RPBE//r²SCAN+rVV10 gives the reaction C5H7N2* + H2O → IMe + OH* at a full inhibitor layer of 1,3-dimethylimidazol-2-ylidene (bound by IMe → C5H7N2* + ½ H2; 3.4 per nm²) on clean (110) facet of W (simulation cell cross-section 1.48 nm²) (remark: r2SCAN+rVV10 missed its lab check on layers' densities and losses; other bonds change too) an activation barrier (from the adsorbed state) of 0.65 eV, a transition-state energy (relative to the separated reactants) of 0.83 eV, a reaction energy (from the separated reactants to the adsorbed products) of 0.02 eV, a reaction energy (from the separated reactants to the separated products) of -0.95 eV and a desorption energy of the gaseous product of -0.97 eV.
transition-state theory on r²SCAN+rVV10 gives the reaction [C5H14NSi]* + Si(OH)(OtBu)3 → OH* + [C5H14NSi]Si(OtBu)3* (Si(OH)(OtBu)3 = tris(tert-butoxy)(hydroxy)silane) at a full inhibitor layer of (dimethylamino)trimethylsilane (bound by SiMe3(NMe2) → SiC5H14N* + ½ H2; 2.0 per nm²) on bare Mo(110) (1.54 nm² cell, gas at 10 Pa) (remark: not checked against measurements; from a constrained structure, not a true saddle; the final products' energy is unknown; with estimated vibrations) a log10 of the net rate per site in s⁻¹, ignoring competing reactions (150 °C) of -39.3, a log10 of the net rate per site in s⁻¹, ignoring competing reactions (250 °C) of -32.5 and a log10 of the net rate per site in s⁻¹, ignoring competing reactions (350 °C) of -27.8.